First-principles data

At the PBE+D3(BJ) level, NbMoS4 (space group Cm) shows a mean density of states in a window of roughly ±0.2 eV centred on EF of 0.491 states/eV per atom.